Computed values

With r2SCAN meta-GGA, we obtain for an O atom (bonded to 1 In, 1 Ga and 1 Zn; to 1 In, 1 Ga and 2 Zn without the defect; 3.05 Å from the defect) at an O vacancy (charge +2; the missing O was bonded to 1 In and 2 Zn; nearest metals Zn at 1.9 Å, Zn at 2.3 Å, In at 2.4 Å, Zn at 3.3 Å and In at 3.3 Å) in amorphous InGaZnO₄ quenched at 270 K/ps (remark: not checked against measurements; a learned potential made the glass; without the cell's charged background, about 0.2 eV higher per unit of positive charge; with the core hole its sign may differ) a ΔE_B(O 1s, initial state) with respect to the pristine-film O average of 0.22 eV and an initial-state chemical shift of the O 1s XPS binding energy from the same atom's defect-free value of -0.01 eV.